Computed values

Formula & Space group & Case & Functional & Vacuum work function [eV] \\
\hline
CaLaS2 & P4/mmm & (110) surface, 14.3 Å film & optB88-vdW & 2.35 \\
Au$_3$InGaSb & - & (100) film, thickness: approx. 8 Å, indexing: ordered cell, substitution: Cd for outermost In & DFT (r2SCAN) & 4.28 \\
YNiGe$_2$ & Cmcm & (001) facet, 4.1 Å thick layer & HSE03 & 4.41 \\
BaNiCu$_2$ & R$\bar{3}$m & (11$\bar{2}$0) facet, 4.2 Å thick layer & vdW-DF3-opt1 & 3.57 \\
Ti5Te4 & I4/m & (110) surface, 7.1 Å film & DFT (r2SCAN) & 3.87 \\
Si4C3Sn & R3m & (11-20) surface, 5.0 Å film & DFT (r2SCAN) & 4.96 \\
SrScIn & P4/nmm & (100) facet, 7.4 Å thick layer & r²SCAN+SOC & 3.32 \\
Hf$_2$In$_5$ & P4/mbm & (100) facet, 15.3 Å thick layer & hybrid DFT (HSE06) & 3.82 \\
Sc$_3$PtZn$_3$Si$_2$ & P$\bar{6}$2m & (10$\bar{1}$0) facet, 22.5 Å thick layer & r²SCAN+SOC & 3.35 \\
B19 WIr & - & (001) facet, 19.2 Å thick layer & r²SCAN+rVV10 & 5.20 \\
Ti$_3$CN$_2$ & P4/nmm & (001) facet, 12.7 Å thick layer & BEEF-vdW & 4.19 \\
CsCl-type FeSi & - & (110) facet, 9.7 Å thick layer & DFT (r2SCAN) & 4.98 \\